Simulation summary

Compound & System & Functional & Remark & Transition level below conduction band (+1/-1) [eV] \\
\hline
one N atom replacing one O atom in a-InGaZnO4 & O site, originally CN = 3 with r(O–Ga) = 1.89, 1.89 Å and r(O–In) = 2.20 Å & r2SCAN & a learned potential made the glass; not checked against measurements, and a related check on crystals missed; the RPA puts such levels lower in energy; one site in one model & 0.40 \\